{"compound": "triclinic HI8", "space_group": "P-1", "method": "r2SCAN+rVV10", "average QTAIM atomic volume of H [Å³]": 5.1, "average QTAIM atomic volume of I [Å³]": 42.9}
{"compound": "cubic MgMoRu2", "space_group": "Fm-3m", "method": "r2SCAN meta-GGA", "average QTAIM atomic volume of Mg [Å³]": 4.7, "average QTAIM atomic volume of Mo [Å³]": 14.6, "average QTAIM atomic volume of Ru [Å³]": 19.3}
{"compound": "NiRhZn3", "space_group": "Cmcm", "method": "r2SCAN meta-GGA", "average QTAIM atomic volume of Ni [Å³]": 12.4, "average QTAIM atomic volume of Rh [Å³]": 16.6, "average QTAIM atomic volume of Zn [Å³]": 11.6}
{"compound": "orthorhombic Sr4GaGe3", "space_group": "Pmm2", "method": "r2SCAN meta-GGA", "average QTAIM atomic volume of Sr [Å³]": 21.9, "average QTAIM atomic volume of Ga [Å³]": 35.9, "average QTAIM atomic volume of Ge [Å³]": 37.1}
{"compound": "monoclinic YbNbF7", "space_group": "P21/m", "method": "r2SCAN meta-GGA", "average QTAIM atomic volume of Yb [Å³]": 12.8, "average QTAIM atomic volume of Nb [Å³]": 9.5, "average QTAIM atomic volume of F [Å³]": 15.4}
{"compound": "rhombohedral ZrAs", "space_group": "R3m", "method": "r2SCAN meta-GGA", "average QTAIM atomic volume of Zr [Å³]": 15.0, "average QTAIM atomic volume of As [Å³]": 26.0}
{"compound": "monoclinic CaLaBiFeO6", "space_group": "Pc", "method": "r2SCAN+U", "average QTAIM atomic volume of Ca [Å³]": 12.1, "average QTAIM atomic volume of La [Å³]": 18.0, "average QTAIM atomic volume of Bi [Å³]": 14.7, "average QTAIM atomic volume of Fe [Å³]": 7.6, "average QTAIM atomic volume of O [Å³]": 13.6}
{"compound": "YInSeS", "space_group": "P-6m2", "method": "r2SCAN+rVV10", "average QTAIM atomic volume of Y [Å³]": 14.8, "average QTAIM atomic volume of In [Å³]": 28.3, "average QTAIM atomic volume of Se [Å³]": 33.0, "average QTAIM atomic volume of S [Å³]": 30.2}
{"compound": "monoclinic LaMg11In", "space_group": "C2/m", "method": "r2SCAN meta-GGA", "average QTAIM atomic volume of La [Å³]": 30.0, "average QTAIM atomic volume of Mg [Å³]": 15.5, "average QTAIM atomic volume of In [Å³]": 66.8}
{"compound": "orthorhombic Ac2UO6", "space_group": "Immm", "method": "r2SCAN meta-GGA", "average QTAIM atomic volume of Ac [Å³]": 20.8, "average QTAIM atomic volume of U [Å³]": 14.3, "average QTAIM atomic volume of O [Å³]": 13.5}
{"compound": "trigonal LaScPt2Si2", "space_group": "P-3m1", "method": "r2SCAN meta-GGA", "average QTAIM atomic volume of La [Å³]": 21.9, "average QTAIM atomic volume of Sc [Å³]": 9.8, "average QTAIM atomic volume of Pt [Å³]": 25.3, "average QTAIM atomic volume of Si [Å³]": 16.6}
{"compound": "cubic Cu3MgScSe4", "space_group": "P-43m", "method": "r2SCAN meta-GGA", "average QTAIM atomic volume of Cu [Å³]": 16.3, "average QTAIM atomic volume of Mg [Å³]": 6.7, "average QTAIM atomic volume of Sc [Å³]": 10.6, "average QTAIM atomic volume of Se [Å³]": 32.6}
{"compound": "Fe6NiPd5", "space_group": "Immm", "method": "r2SCAN meta-GGA", "average QTAIM atomic volume of Fe [Å³]": 11.1, "average QTAIM atomic volume of Ni [Å³]": 12.2, "average QTAIM atomic volume of Pd [Å³]": 16.1}
{"compound": "monoclinic Cu3ReCl2F6", "space_group": "C2/m", "method": "r2SCAN+rVV10", "average QTAIM atomic volume of Cu [Å³]": 13.0, "average QTAIM atomic volume of Re [Å³]": 11.4, "average QTAIM atomic volume of Cl [Å³]": 24.5, "average QTAIM atomic volume of F [Å³]": 13.0}
{"compound": "tetragonal Cs3RuOF5", "space_group": "I4mm", "method": "r2SCAN meta-GGA", "average QTAIM atomic volume of Cs [Å³]": 35.6, "average QTAIM atomic volume of Ru [Å³]": 11.1, "average QTAIM atomic volume of O [Å³]": 17.4, "average QTAIM atomic volume of F [Å³]": 16.1}
{"compound": "orthorhombic BaRu2Ga3", "space_group": "Cmcm", "method": "r2SCAN meta-GGA", "average QTAIM atomic volume of Ba [Å³]": 26.2, "average QTAIM atomic volume of Ru [Å³]": 20.2, "average QTAIM atomic volume of Ga [Å³]": 17.1}
{"compound": "tetragonal V5Ge2B", "space_group": "I4/mcm", "method": "r2SCAN meta-GGA", "average QTAIM atomic volume of V [Å³]": 10.5, "average QTAIM atomic volume of Ge [Å³]": 18.0, "average QTAIM atomic volume of B [Å³]": 10.7}
{"compound": "tetragonal BaCa2Mg", "space_group": "I4/mmm", "method": "r2SCAN meta-GGA", "average QTAIM atomic volume of Ba [Å³]": 38.0, "average QTAIM atomic volume of Ca [Å³]": 40.7, "average QTAIM atomic volume of Mg [Å³]": 50.8}
{"compound": "tetragonal Ca5In4Sb5", "space_group": "P4nc", "method": "r2SCAN+rVV10", "average QTAIM atomic volume of Ca [Å³]": 15.7, "average QTAIM atomic volume of In [Å³]": 27.4, "average QTAIM atomic volume of Sb [Å³]": 43.7}
{"compound": "Tl2Ba2Ca3Cu4O12", "space_group": "I4/mmm", "method": "r2SCAN+U", "average QTAIM atomic volume of Tl [Å³]": 19.0, "average QTAIM atomic volume of Ba [Å³]": 22.5, "average QTAIM atomic volume of Ca [Å³]": 11.1, "average QTAIM atomic volume of Cu [Å³]": 10.7, "average QTAIM atomic volume of O [Å³]": 13.1}
{"compound": "AlB2-type NbB2", "space_group": "P6/mmm", "method": "r2SCAN meta-GGA", "average QTAIM atomic volume of Nb [Å³]": 11.4, "average QTAIM atomic volume of B [Å³]": 8.2}
{"compound": "orthorhombic Ta3VRu2", "space_group": "Cmmm", "method": "r2SCAN meta-GGA", "average QTAIM atomic volume of Ta [Å³]": 14.9, "average QTAIM atomic volume of V [Å³]": 11.6, "average QTAIM atomic volume of Ru [Å³]": 18.6}
{"compound": "KLiRu2O8", "space_group": "C2/m", "method": "r2SCAN meta-GGA", "average QTAIM atomic volume of K [Å³]": 19.9, "average QTAIM atomic volume of Li [Å³]": 3.0, "average QTAIM atomic volume of Ru [Å³]": 11.9, "average QTAIM atomic volume of O [Å³]": 17.1}
{"compound": "rhombohedral RbGdTeS", "space_group": "R3m", "method": "r2SCAN+rVV10", "average QTAIM atomic volume of Rb [Å³]": 28.6, "average QTAIM atomic volume of Gd [Å³]": 18.1, "average QTAIM atomic volume of Te [Å³]": 46.2, "average QTAIM atomic volume of S [Å³]": 35.6}
{"compound": "C2H4O2", "space_group": "Pna21", "method": "r2SCAN+rVV10", "average QTAIM atomic volume of C [Å³]": 7.6, "average QTAIM atomic volume of H [Å³]": 5.0, "average QTAIM atomic volume of O [Å³]": 17.1}
{"compound": "orthorhombic V13Mn3", "space_group": "Amm2", "method": "r2SCAN meta-GGA", "average QTAIM atomic volume of V [Å³]": 12.5, "average QTAIM atomic volume of Mn [Å³]": 14.8}
{"compound": "tetragonal Ir2MnGa", "space_group": "P4/mmm", "method": "r2SCAN meta-GGA", "average QTAIM atomic volume of Ir [Å³]": 18.3, "average QTAIM atomic volume of Mn [Å³]": 9.5, "average QTAIM atomic volume of Ga [Å³]": 9.7}
{"compound": "monoclinic Cs2LiCl3", "space_group": "C2/c", "method": "r2SCAN+rVV10", "average QTAIM atomic volume of Cs [Å³]": 38.5, "average QTAIM atomic volume of Li [Å³]": 3.6, "average QTAIM atomic volume of Cl [Å³]": 37.4}
{"compound": "monoclinic Ti3Pd4Sb4", "space_group": "Pm", "method": "r2SCAN meta-GGA", "average QTAIM atomic volume of Ti [Å³]": 11.7, "average QTAIM atomic volume of Pd [Å³]": 19.5, "average QTAIM atomic volume of Sb [Å³]": 25.2}
{"compound": "cubic Y2CuAl", "space_group": "Fm-3m", "method": "r2SCAN meta-GGA", "average QTAIM atomic volume of Y [Å³]": 17.3, "average QTAIM atomic volume of Cu [Å³]": 24.8, "average QTAIM atomic volume of Al [Å³]": 31.3}
{"compound": "monoclinic BaCrTeO6", "space_group": "C2", "method": "r2SCAN meta-GGA", "average QTAIM atomic volume of Ba [Å³]": 25.7, "average QTAIM atomic volume of Cr [Å³]": 6.9, "average QTAIM atomic volume of Te [Å³]": 8.8, "average QTAIM atomic volume of O [Å³]": 15.2}
{"compound": "orthorhombic ScNpO4", "space_group": "Cmmm", "method": "r2SCAN+U", "average QTAIM atomic volume of Sc [Å³]": 8.7, "average QTAIM atomic volume of Np [Å³]": 15.1, "average QTAIM atomic volume of O [Å³]": 14.0}